Computed values

formula; case; functional; remark; bond length averaged over the stretching bonds [Å]
alpha-quartz SiO2(0001) carrying 9.7 geminal silanols per square nanometre; band of the O-H stretch of hydrogen-bonded OH bonded to Hf and Si (one mode per cell) at the reacting site after the step O-H* + HfCl4 → O-HfCl3* + HCl, 1.4 nm² cell; rev-vdW-DF2; the product may have lower forms; 1.005